First-principles data

[r²SCAN] InAlNSb [P3m1], neutral N vacancy, 36-atom cell: DOS within ~0.4 eV of EF = 0.209 states/eV per atom
[GGA-PBE] Ga4PAs3 [Cm]: formation energy = -0.36 eV per atom
[CHGNet 0.3.0 (machine-learned potential)] L12 ScPt3(111) surface [Pm-3m, cubic], 9.2 Å film: surface energy σ = 0.95 J m-2
[GGA-PBE] ZnSnO3 [C2/m]: cell parameter a = 13.01 angstrom, b-axis lattice constant = 3.265 angstrom, c-axis lattice parameter = 6.159 angstrom, calculated density = 6.078 g/cm³, avg. NN distance rNN = 1.984 angstrom, conventional unit cell angle β = 104.2 °
[GGA-PBEsol] SnPb2SiCGe3 [Amm2]: formation energy = 0.50 eV per atom
[PET-OMat-S (machine-learned potential)] Hf2Mo2CN [Cmmm, orthorhombic], sulfur replacing nitrogen, 1 in 4: substitution energy = 2.33 eV
[GGA-PBE] In3AsP2 [P4mm]: V/N = 22.9 Å³ per atom
[vdW-DF-cx] SnSi2Ge3 [P3m1, trigonal], neutral hydrogen at an interstitial site, 48-atom cell: calculated energy gap between occupied and unoccupied states = 0.000 eV